{"compound": "ZnAl2Se4", "space_group": "P-42m, No. 111", "method": "EV93", "ε∞ (isotropic average)": 5.746, "isotropically averaged refractive index n(λ → ∞)": 2.397, "extraordinary minus ordinary refractive index": -0.003}
{"compound": "CdInGaSe2Te2", "space_group": "C2, No. 5", "system": "+2.4% strain applied along the [001] axis", "method": "PBEsol", "remark": "doubtful", "ε∞ (isotropic average)": 8.969, "isotropically averaged refractive index n(λ → ∞)": 2.995}
{"compound": "Bi2STeCl2", "space_group": "P3m1, No. 156", "method": "LDA", "remark": "doubtful", "ε∞ (isotropic average)": 9.348, "isotropically averaged refractive index n(λ → ∞)": 3.057}
{"compound": "BeHgS2", "space_group": "R3m, No. 160", "method": "PBEsol", "remark": "doubtful", "ε∞ (isotropic average)": 7.815, "isotropically averaged refractive index n(λ → ∞)": 2.796}
{"compound": "Li3NbO4", "space_group": "I4/mmm, No. 139", "method": "PBEsol", "remark": "doubtful", "ε∞ (isotropic average)": 4.925, "isotropically averaged refractive index n(λ → ∞)": 2.219}
{"compound": "Ag4TiTe4", "space_group": "I-42m, No. 121", "method": "GAM", "remark": "doubtful", "ε∞ (isotropic average)": 8.516, "isotropically averaged refractive index n(λ → ∞)": 2.918}
{"compound": "KBO2", "space_group": "C2/m, No. 12", "method": "PBEsol", "ε∞ (isotropic average)": 2.505, "isotropically averaged refractive index n(λ → ∞)": 1.583, "lab value": "KBO2 (hexagonal, R-3c): refractive index = 1.45 (at 589 nm, along c)"}
{"compound": "Na2YAgI6", "space_group": "R3, No. 146", "method": "r2SCAN", "ε∞ (isotropic average)": 3.644, "isotropically averaged refractive index n(λ → ∞)": 1.909, "extraordinary minus ordinary refractive index": -0.119}
{"compound": "KRbBr2F2", "space_group": "I4mm", "method": "GAM", "ε∞ (isotropic average)": 2.736, "isotropically averaged refractive index n(λ → ∞)": 1.654, "extraordinary minus ordinary refractive index": 0.403}
{"compound": "MgCdPt2O6", "space_group": "R3, No. 146", "method": "r2SCAN", "remark": "doubtful", "ε∞ (isotropic average)": 9.383, "isotropically averaged refractive index n(λ → ∞)": 3.063}
{"compound": "Cs2PbBr2ClI", "space_group": "I4mm, No. 107", "method": "PBEsol", "ε∞ (isotropic average)": 3.788, "isotropically averaged refractive index n(λ → ∞)": 1.946}
{"compound": "BeZn3SeS3", "space_group": "Pmm2, No. 25", "method": "PBEsol", "ε∞ (isotropic average)": 6.163, "isotropically averaged refractive index n(λ → ∞)": 2.483}
{"compound": "Rb2OsO2F4", "space_group": "C2/m, No. 12", "method": "PBEsol", "remark": "doubtful", "ε∞ (isotropic average)": 2.675, "isotropically averaged refractive index n(λ → ∞)": 1.635}
{"compound": "LaRhF6", "space_group": "R-3, No. 148", "method": "PBEsol", "ε∞ (isotropic average)": 2.787, "isotropically averaged refractive index n(λ → ∞)": 1.669}
{"compound": "TiW2O8", "space_group": "P-3m1, No. 164", "method": "N12", "ε∞ (isotropic average)": 4.398, "isotropically averaged refractive index n(λ → ∞)": 2.097, "extraordinary minus ordinary refractive index": -0.194}
{"compound": "Cs3RbPd2Te4", "space_group": "C2, No. 5", "method": "r2SCAN", "remark": "doubtful: the k-mesh, or the interpolation on it, may be too coarse", "ε∞ (isotropic average)": 6.512}
{"compound": "SrZnO2", "space_group": "P3121", "method": "r2SCAN+D3(BJ)", "ε∞ (isotropic average)": 3.638, "isotropically averaged refractive index n(λ → ∞)": 1.907, "extraordinary minus ordinary refractive index": 0.005}
{"compound": "Li2GeSe3", "space_group": "Imm2, No. 44", "method": "PBEsol", "remark": "doubtful", "ε∞ (isotropic average)": 6.316, "isotropically averaged refractive index n(λ → ∞)": 2.513}
{"compound": "KGaSi", "space_group": "P-6m2", "method": "AK13", "remark": "doubtful", "ε∞ (isotropic average)": 10.97, "isotropically averaged refractive index n(λ → ∞)": 3.312}
{"compound": "Cu2GaBSe4", "space_group": "I-4, No. 82", "method": "PBEsol", "remark": "doubtful", "ε∞ (isotropic average)": 10.69, "isotropically averaged refractive index n(λ → ∞)": 3.269}
{"compound": "LiNbO3-type ZnSnO3", "space_group": "R3c, No. 161", "system": "+4.5% strain applied along the [1-100] axis", "method": "AK13", "ε∞ (isotropic average)": 4.131, "isotropically averaged refractive index n(λ → ∞)": 2.033}
{"compound": "Ba2Sc2Ag2SeS5", "space_group": "Cm, No. 8", "method": "PBEsol", "remark": "doubtful", "ε∞ (isotropic average)": 8.278, "isotropically averaged refractive index n(λ → ∞)": 2.877}
{"compound": "ZnO2", "space_group": "Pa-3, No. 205", "system": "ε_biax = -4.5% in the (001) plane", "method": "LDA", "ε∞ (isotropic average)": 4.215, "isotropically averaged refractive index n(λ → ∞)": 2.053}
{"compound": "Al5N3O3", "space_group": "Pmm2, No. 25", "method": "r2SCAN", "ε∞ (isotropic average)": 3.355, "isotropically averaged refractive index n(λ → ∞)": 1.832}